Calculated properties

Crystal & Symmetry & Case & Theory & Remark & Result \\
\hline
ThSiS & I4/mmm & As substituting for Si, 1 in 10 & DFT (r2SCAN) & - & a 3.925 Å; c-axis length 17.13 Å; mean distance between the dopant and its 8 nearest neighbours 2.975 Å; volume change per atom 0.201 % \\
monoclinic In$_4$AlGaSe$_3$S$_3$ & Cm, monoclinic & - & PBE+D3(BJ) & - & E$_f$ -0.56 eV per atom \\
ilmenite-type ZnTiO$_3$(10$\bar{1}$1) slab & R$\bar{3}$, rhombohedral & 8.4 Å thick & DFT-PBEsol & - & electron affinity χ 3.97 eV \\
orthorhombic ordered Sn$_{0.5}$Si$_{0.5}$O$_2$ & Cmmm, orthorhombic & biaxial ε$_∥$ = +1% on (001) ≡ {001}_tet & HSE06@PBE & - & computed largest spacing between adjacent energy levels near the Fermi level 3.923 eV; computed electronic gap between occupied and empty levels 3.923 eV \\
tetragonal YInN$_2$ & P4/mmm, tetragonal & Zr-on-In substitution (Zr$_\text{In}$), 1/8 substitution & DFT (LDA) & doubtful: it includes the strain energy of another functional's geometry & substitution energy -4.61 eV \\
tetragonal MnNi$_4$(1 1 0) slab & I4/mmm, tetragonal & 6.9 Å thick & DFT-PBEsol & doubtful & average nearest-neighbor distance 2.336 Å; height difference between the highest and lowest nuclei in the film 5.087 Å; minimum distance between any two atoms 2.212 Å \\
4H-Au(0001) slab & P6$_3$/mmc, hexagonal & 16.7 Å thick & DFT-PBEsol & - & average nearest-neighbor distance 2.868 Å; height difference between the highest and lowest nuclei in the film 14.34 Å; minimum distance between any two atoms 2.868 Å \\
B1 CdO(0 0 1) slab & - & 12.0 Å thick & DFT-PBEsol & - & D(E) averaged from about 0.2 eV below to about 0.2 eV above E$_F$ 0.065 states/eV per atom \\